ordered Mg0.125Zn0.875Se (space group F-43m), interstitial W atom, alloy with an ordered atomic arrangement
functional: r2SCAN with HSE06 band edges
remark: a lower state may be missing; such peaks were too low in GaN
luminescence band maximum for radiative capture of a hole by the defect with charge +1: 1.25 eV

ordered In0.25Al0.75As (space group P-43m), Al-site Cr, alloy with an ordered atomic arrangement
functional: r2SCAN with HSE06 band edges
remark: such peaks were too low in GaN; this method missed its lab check on levels
luminescence band maximum for radiative capture of a hole by the defect with charge -1: 1.05 eV

GaAl7N8 (space group Cm), Sr on Ga's site, an ordered alloy
functional: r2SCAN with HSE06 band edges + a polaron self-interaction correction
remark: such peaks were too low in GaN; this method missed its lab check on levels
emission peak energy for radiative electron capture in charge state 0: 2.76 eV

ordered Mg0.5Zn0.5Se (space group P-4m2), Mg-site Pb, alloy with an ordered atomic arrangement
functional: r2SCAN+rVV10 with HSE06 band edges
remark: such peaks were too low in GaN
emission peak energy for radiative electron capture in charge state +1: 1.36 eV

rutile GeO2 (space group P4_2/mnm), Ge-site Ca
functional: r2SCAN with HSE06 band edges + a polaron self-interaction correction
remark: such peaks were too low in GaN
emission peak energy for radiative electron capture in charge state -1: 1.26 eV

ordered Hf0.5Zr0.5O2 (space group P2_1), Hf-site Ca, alloy with an ordered atomic arrangement
functional: r2SCAN with HSE06 band edges + a polaron self-interaction correction
remark: a charge may not be stable; such peaks were too low in GaN
emission peak energy for radiative electron capture in charge state -1: 3.51 eV

rhombohedral LaAlO3 (space group R-3c), Co on Al's site
functional: r2SCAN with HSE06 band edges
remark: such peaks were too low in GaN; this method missed its lab check on levels
emission peak energy for radiative electron capture in charge state +1: 3.27 eV

MgZn3Se4 (space group P-43m), Rh on Mg's site, an ordered alloy
functional: r2SCAN with HSE06 band edges
remark: such peaks were too low in GaN
emission peak energy for radiative electron capture in charge state +1: 1.66 eV